{"formula": "hexagonal Y2O2S", "xc": "PBEsol on HSE06 bands with spin–orbit coupling", "direction-averaged μ_e at room temperature [cm²/(V s)]": 50.04, "μ_e,ab (300 K) [cm²/(V s)]": 53.52, "c-axis electron mobility at room temperature [cm²/(V s)]": 43.10}
{"formula": "ordered Sc0.75Ga0.25N", "sg": "Cmmm, #65", "xc": "PBEsol on HSE06 bands with spin–orbit coupling", "direction-averaged μ_e at room temperature [cm²/(V s)]": 449.7, "directionally averaged hole mobility at room temperature [cm²/(V s)]": 207.6}
{"formula": "ordered Mg0.5Zn0.5Se", "sg": "R3m, #160", "xc": "PBEsol on HSE06 bands with spin–orbit coupling", "remark": "doubtful", "direction-averaged μ_e at room temperature [cm²/(V s)]": 470.7, "μ_e,ab (300 K) [cm²/(V s)]": 491.0, "c-axis electron mobility at room temperature [cm²/(V s)]": 430.1, "electron mobility (strain-plane average, 300 K) [cm²/(V s)]": 491.0, "electron mobility perpendicular to the strained plane at room temperature [cm²/(V s)]": 430.1, "directionally averaged hole mobility at room temperature [cm²/(V s)]": 33.13}
{"formula": "InS", "sg": "Pnnm, #58", "expt.": "electron mobility = 50 cm²/(V s) (orthorhombic)", "xc": "PBEsol on HSE06 bands with spin–orbit coupling", "direction-averaged μ_e at room temperature [cm²/(V s)]": 98.20, "electron mobility (strain-plane average, 300 K) [cm²/(V s)]": 105.5, "electron mobility perpendicular to the strained plane at room temperature [cm²/(V s)]": 83.51, "directionally averaged hole mobility at room temperature [cm²/(V s)]": 64.71, "mean mobility of holes parallel to the strained plane at room temperature [cm²/(V s)]": 66.00, "300 K hole mobility in the direction normal to the strained plane [cm²/(V s)]": 62.12}
{"formula": "Sc2GaAlN4", "sg": "C2/m", "xc": "PBEsol on HSE06 bands with spin–orbit coupling", "direction-averaged μ_e at room temperature [cm²/(V s)]": 347.2, "directionally averaged hole mobility at room temperature [cm²/(V s)]": 178.1}
{"formula": "AlBAs2", "sg": "P-4m2", "case": "+0.8% uniaxial strain along [001]", "xc": "PBEsol on HSE06 bands with spin–orbit coupling", "direction-averaged μ_e at room temperature [cm²/(V s)]": 240.8, "electron mobility parallel to the applied stress at room temperature [cm²/(V s)]": 321.1, "mean electron mobility transverse to the applied stress at room temperature [cm²/(V s)]": 200.6, "directionally averaged hole mobility at room temperature [cm²/(V s)]": 963.7, "average hole mobility perpendicular to the stress at room temperature [cm²/(V s)]": 1021}
{"formula": "ScZnAlO4", "sg": "R3m, #160", "case": "uniaxial strain ε = +1.2% along [0001]", "xc": "PBEsol on HSE06 bands with spin–orbit coupling", "direction-averaged μ_e at room temperature [cm²/(V s)]": 162.4, "electron mobility parallel to the applied stress at room temperature [cm²/(V s)]": 138.6, "mean electron mobility transverse to the applied stress at room temperature [cm²/(V s)]": 174.3}
{"formula": "InAl2N3", "sg": "P-3m1, #164", "xc": "PBEsol on HSE06 bands with spin–orbit coupling", "direction-averaged μ_e at room temperature [cm²/(V s)]": 466.4, "μ_e,ab (300 K) [cm²/(V s)]": 446.7, "c-axis electron mobility at room temperature [cm²/(V s)]": 505.7, "electron mobility parallel to the applied stress at room temperature [cm²/(V s)]": 446.7, "mean electron mobility transverse to the applied stress at room temperature [cm²/(V s)]": 476.2, "directionally averaged hole mobility at room temperature [cm²/(V s)]": 47.03}
{"formula": "CaMgSi", "sg": "F-43m, #216", "xc": "PBEsol on HSE06 bands with spin–orbit coupling", "direction-averaged μ_e at room temperature [cm²/(V s)]": 208.9, "directionally averaged hole mobility at room temperature [cm²/(V s)]": 12.43}
{"formula": "2H-WS2", "sg": "P63/mmc, #194", "xc": "PBEsol on HSE06 bands with spin–orbit coupling", "direction-averaged μ_e at room temperature [cm²/(V s)]": 211.3, "μ_e,ab (300 K) [cm²/(V s)]": 212.5, "c-axis electron mobility at room temperature [cm²/(V s)]": 208.7, "directionally averaged hole mobility at room temperature [cm²/(V s)]": 867.6, "300 K ab-plane hole mobility μ_h [cm²/(V s)]": 999.1, "μ_h,c (300 K) [cm²/(V s)]": 604.5}
{"formula": "Al2CO", "sg": "P-4m2, #115", "case": "under biaxial strain of +1.5% in the (001) plane", "xc": "PBEsol on HSE06 bands with spin–orbit coupling", "direction-averaged μ_e at room temperature [cm²/(V s)]": 509.6, "electron mobility (strain-plane average, 300 K) [cm²/(V s)]": 303.1, "electron mobility perpendicular to the strained plane at room temperature [cm²/(V s)]": 922.5, "directionally averaged hole mobility at room temperature [cm²/(V s)]": 64.85, "mean mobility of holes parallel to the strained plane at room temperature [cm²/(V s)]": 90.31, "300 K hole mobility in the direction normal to the strained plane [cm²/(V s)]": 13.93}
{"formula": "BeCdSSe", "sg": "Pmm2, #25", "xc": "PBEsol on HSE06 bands with spin–orbit coupling", "direction-averaged μ_e at room temperature [cm²/(V s)]": 351.6, "directionally averaged hole mobility at room temperature [cm²/(V s)]": 62.00}
{"formula": "zinc-blende AlN", "case": "external pressure of 4 GPa", "expt.": "AlN (P63mc) at ambient pressure: electron mobility = 426 cm²/(V s); AlN (wurtzite, P63mc) at ambient pressure: hole mobility = 14 cm²/(V s) (highest value)", "xc": "PBEsol on HSE06 bands with spin–orbit coupling", "direction-averaged μ_e at room temperature [cm²/(V s)]": 602.3, "directionally averaged hole mobility at room temperature [cm²/(V s)]": 25.88}
{"formula": "Sn2GeSi", "sg": "P-4m2", "case": "at 2 GPa", "xc": "PBEsol on HSE06 bands with spin–orbit coupling", "remark": "doubtful", "direction-averaged μ_e at room temperature [cm²/(V s)]": 12120, "μ_e,ab (300 K) [cm²/(V s)]": 11360}
{"formula": "CaSn2Te3", "sg": "P-3m1, #164", "xc": "PBEsol on HSE06 bands with spin–orbit coupling", "direction-averaged μ_e at room temperature [cm²/(V s)]": 269.0, "μ_e,ab (300 K) [cm²/(V s)]": 343.7, "c-axis electron mobility at room temperature [cm²/(V s)]": 119.6, "directionally averaged hole mobility at room temperature [cm²/(V s)]": 418.1, "300 K ab-plane hole mobility μ_h [cm²/(V s)]": 502.1, "μ_h,c (300 K) [cm²/(V s)]": 250.3}
{"formula": "CdAlAsSe", "sg": "R3m, #160", "xc": "PBEsol on HSE06 bands with spin–orbit coupling", "direction-averaged μ_e at room temperature [cm²/(V s)]": 1233, "μ_e,ab (300 K) [cm²/(V s)]": 1181, "c-axis electron mobility at room temperature [cm²/(V s)]": 1338, "electron mobility (strain-plane average, 300 K) [cm²/(V s)]": 1181, "electron mobility perpendicular to the strained plane at room temperature [cm²/(V s)]": 1338, "directionally averaged hole mobility at room temperature [cm²/(V s)]": 138.7}